Calculated properties

| formula | functional | remark | result |
|---|---|---|---|
| Cu (100)/Pd4Se (001) | r2SCAN+rVV10 | - | work of separation 3.34 J/m²; shortest distance across 2.39 Å; contact potential -0.173 eV |
| Y2BiO2 (101)/MnIr (110) | r2SCAN+rVV10 | - | work of separation 1.92 J/m²; shortest distance across 2.13 Å; contact potential -1.22 eV |
| GeSe (100)/Ag2BaSnSe4 (001) | r2SCAN+rVV10 | - | work of separation 0.285 J/m²; shortest distance across 3.09 Å; interface dipole -0.123 eV |
| Be (0001)/Ca4As2O (101) | r2SCAN+rVV10 | this method failed a lab check: work of separation | work of separation 1.38 J/m² |
| Pm-3m LaPd3(111) on R-3m Bi2Te2S(0001) | r2SCAN+rVV10 | this method failed a lab check: work of separation | work of separation 0.987 J/m² |
| Ni (001) deposited on MgAl2O4 (001) (spinel type) | r2SCAN+rVV10 | this method failed a lab check: a work of adhesion's change between two substrates | work of separation 1.16 J/m²; work of adhesion (at most twice the metal's surface energy) 1.16 J/m²; contact angle 127 degrees |
| LaTaO4 (001)/hexagonal Si3N4 (10-10), coincidence cell 2 | r2SCAN+rVV10 | - | work of separation 2.81 J/m²; shortest distance across 1.66 Å; interface dipole -3.63 eV |
| MgH2 (110)/Te2O5 (001) | r2SCAN+rVV10 | - | work of separation 0.794 J/m²; shortest distance across 1.94 Å; interface dipole -0.287 eV |
| Ru7B3 (0001)/ThSe2 (001) | r2SCAN+rVV10 | this method failed a lab check: work of separation | work of separation 2.26 J/m² |
| Ni3Ge (110)/orthorhombic SrZrO3 (001) | r2SCAN+rVV10 | this method failed a lab check: work of separation | work of separation 2.13 J/m² |
| RbGeI3 (110)/MoSe2 (0001) | r2SCAN+rVV10 | - | work of separation 0.157 J/m²; shortest distance across 3.65 Å; interface dipole -0.118 eV |
| Sn (100) deposited on ZrO2 (110) (polar orthorhombic hafnia structure) | r2SCAN+rVV10 | this method failed a lab check: a work of adhesion's change between two substrates | work of separation 0.800 J/m²; work of adhesion (at most twice the metal's surface energy) 0.801 J/m²; contact angle 69.6 degrees |